Simulation summary

crystal  space group  functional  ΔHf [eV atom⁻¹]
Ni5Ge3 (nickel germanide)  Cmmm  r²SCAN  -0.18
Rb2MnBr5  I4mm  r²SCAN+U+rVV10  -1.46
UScPo3  Cmcm  r²SCAN+rVV10  -0.93
intermetallic Co2Sn3  P63/mmc  r²SCAN  0.09